{"compound": "alpha-Al2O3", "system": "on the r2SCAN+rVV10 structure", "measured": "refractive index = 1.768 (sapphire, single crystal, at 589.29 nm, 298 K), size of the birefringence = 0.008 (corundum, ruby and sapphire varieties)", "method": "r²SCAN", "remark": "of the electrons alone, at long wavelengths", "index of refraction (n)": 1.75, "linear birefringence": 0.00890}
{"compound": "EuF2", "space_group": "Fm-3m", "measured": "refractive index = 1.555 (fluorite)", "method": "PBEsol+U", "remark": "of the electrons alone, at long wavelengths, on the crystal relaxed again in that, with a U of 8.8 eV on Eu", "index of refraction (n)": 1.59, "linear birefringence": 0.000}
{"compound": "CuHo2BaO5", "space_group": "Pnma", "system": "on the r2SCAN structure", "method": "PBEsol+U", "remark": "on the structure from r²SCAN, of the electrons alone, at long wavelengths", "index of refraction (n)": 2.28, "linear birefringence": 0.171}
{"compound": "BiTeI", "space_group": "P3m1", "method": "r²SCAN", "remark": "of the electrons alone, at long wavelengths", "index of refraction (n)": 3.07, "linear birefringence": 0.904}
{"compound": "Li2B4O7", "space_group": "I41cd", "measured": "refractive index = 1.5367 (single crystal, at 1529.58 nm, along c, 298 K), size of the birefringence = 0.055 (at 1014 nm)", "method": "revPBE+D3", "remark": "of the electrons alone, at long wavelengths", "index of refraction (n)": 1.63, "linear birefringence": 0.0638}
{"compound": "cubic perovskite SrGeO3", "method": "r2SCAN+D3", "remark": "of the electrons alone, at long wavelengths", "index of refraction (n)": 2.06, "linear birefringence": 0.000}
{"compound": "rhombohedral KIO3", "measured": "KIO3 (P1): refractive index = 1.8343 (at 589 nm, greatest principal value)", "method": "revPBE", "remark": "it relaxed far from the starting structure; of the electrons alone, at long wavelengths", "index of refraction (n)": 1.70, "linear birefringence": 0.109}
{"compound": "bismuthinite (Bi2S3)", "space_group": "Pnma", "method": "r2SCAN+D3", "remark": "of the electrons alone, at long wavelengths", "index of refraction (n)": 3.44, "linear birefringence": 0.533}
{"compound": "AlNdO3", "space_group": "R-3c", "method": "revPBE", "remark": "of the electrons alone, at long wavelengths", "index of refraction (n)": 2.13, "linear birefringence": 0.0331}
{"compound": "rock-salt CsF", "space_group": "Fm-3m", "system": "on the r2SCAN structure", "measured": "refractive index = 1.48 (at 390 nm)", "method": "r2SCAN with independent particles and HSE06's gap, at 589 nm", "index of refraction (n)": 1.53, "linear birefringence": 0.000}
{"compound": "chalcopyrite SnZnP2", "system": "on the r2SCAN+rVV10 structure", "method": "r²SCAN", "remark": "of the electrons alone, at long wavelengths", "index of refraction (n)": 3.24, "linear birefringence": 0.00129}
{"compound": "chalcopyrite ZnGeP2", "space_group": "I-42d", "measured": "refractive index = 3.09 (chalcopyrite), size of the birefringence = 0.04 (chalcopyrite, approximate)", "method": "RPBE", "remark": "of the electrons alone, at long wavelengths", "index of refraction (n)": 3.48, "linear birefringence": 0.0592}